{"compound": "Ba3SrPt4In8", "space_group": "Cm", "method": "DFT (PBEsol)", "mean distance from Ba to its 13 nearest neighbours [Å]": 3.512, "mean distance from Sr to its 13 nearest neighbours [Å]": 3.486}
{"compound": "tetragonal MnCrMg₆O₈", "space_group": "P4/mmm", "system": "neutral missing Mg atom (site 1 of 3), 32-atom supercell", "method": "PBEsol+DMFT", "largest lasting moment of a d shell in the paramagnet [μB]": 4.798, "largest instantaneous moment of a d shell [μB]": 4.818}
{"compound": "tetragonal Pd₄GeSe₈", "space_group": "I4̄m2", "system": "neutral Ge-on-Se antisite (3-fold site), 26-atom supercell", "method": "vdW-DF-C09", "density of states within about 0.4 eV of the Fermi level [states/eV per atom]": 0.471}
{"compound": "CsSrBiBr6", "space_group": "P312", "system": "(11-20) surface, 3.8 Å film", "method": "DFT (PBEsol)", "surface energy [J/m2]": 0.18}
{"compound": "orthorhombic Sc₂Te₃ (scandium(III) telluride)", "space_group": "Immm", "system": "neutral missing Sc atom, 45-atom supercell, Te-rich conditions", "method": "DFT (PBEsol)", "formation energy [eV]": 1.54}
{"compound": "tetragonal ZrSc₆Se₈", "space_group": "I4/mmm", "system": "S at the Se position (6-fold site), 1 of 16 replaced", "method": "hybrid DFT (HSE06)", "substitution energy [eV]": -0.76}
{"compound": "orthorhombic AlInBP₃", "space_group": "Pmn2₁", "system": "(110) face, 10.5 Å thick", "method": "DFT (r2SCAN)", "electron affinity [eV]": 4.31}
{"compound": "TiCoGe", "space_group": "P31m", "system": "Mo substituting for Ge (next to 3 Co and 6 Ti), 1 in 9", "method": "DFT (r2SCAN)", "lattice constant a [Å]": 6.140, "lattice constant c [Å]": 3.759, "mean distance from the doped site to its 9 nearest neighbours [Å]": 2.582}
{"compound": "monoclinic Y₂SrF₈", "space_group": "C2/m", "method": "DFT (LDA)", "electron effective mass [m_e]": 0.73}
{"compound": "tetragonal NiCuK₂F₆", "space_group": "I4/mmm", "system": "Pb at the Cu position, 1 of 4 replaced", "method": "TM", "remark": "doubtful: the moment doesn't fit the electron count, so bands are partly filled on this k-mesh", "net spin moment of the cell [μB]": 10.12, "largest spin moment on one atom [μB]": 1.717}
{"compound": "orthorhombic PtZr₃N", "space_group": "Cmcm", "system": "neutral missing Zr atom (14-fold site), 30-atom supercell", "method": "DFT (PBEsol)", "density of states within about 0.4 eV of the Fermi level [states/eV per atom]": 0.679}
{"compound": "monoclinic V₂LiNaSe₃S", "space_group": "C2/m", "method": "DFT (r2SCAN)", "hole mass (harmonic mean over directions) [m_e]": 1.200, "energy of mixing from NaLiV2S4 and NaLiV2Se4 in the P-3m1 structure [meV/atom]": 8.410}